Simulation summary

[HSE06 hybrid DFT] MgO (Fm-3m, no. 225), nearest-neighbor Na_{Mg}–Ga_{Mg} pair, ground-state structure at each charge state q (remark: the pair may not be bound; not checked against measurements): transition level above valence band (0/-2) = 6.06 eV, pressure coefficient of the transition level's height above the valence band (0/-2) = 57 meV/GPa, pressure coefficient of the transition level's depth below the conduction band (0/-2) = 7 meV/GPa
[r2SCAN+rVV10 with HSE06 band edges] h-BN (P63/mmc, no. 194), P_{i} (remark: a lower state may be missing; an unsure finite-size correction; the host's gap may be too narrow): transition level above valence band (-1/-3) = 4.54 eV, transition level below conduction band (-1/-3) = 0.98 eV
[DD-r2SCAN] α-Al2O3 (R-3c, no. 167), nearest-neighbor N_{O}–Mg_{Al} pair, ground-state structure at each charge state q (remark: not checked against measurements): transition level above valence band (0/-1) = 2.97 eV, pressure coefficient of the transition level's height above the valence band (0/-1) = -2 meV/GPa, pressure coefficient of the transition level's depth below the conduction band (0/-1) = 52 meV/GPa
[r2SCAN+rVV10 with HSE06 band edges] Ge4Se3S (P-1), I on Se's site, an ordered alloy, on the 2i site with 3 Ge neighbours at a mean 2.57 Å (remark: this method missed its lab check): transition level above valence band (+1/-1) = 1.28 eV, transition level below conduction band (+1/-1) = 0.18 eV